Calculated properties

3R-indium monoselenide, Ni_i center by r2SCAN+rVV10 -> nearest-neighbor Ni-Se distance (charge state +1) 2.46 angstrom